DFT results

According to r2SCAN, tetragonal Pu2SOF2 [P-4m2] (remark: doubtful: it includes the strain energy of another functional's geometry) has a ΔE_mix vs. P4/nmm PuOF and P4/nmm PuSF of 222.9 meV/atom.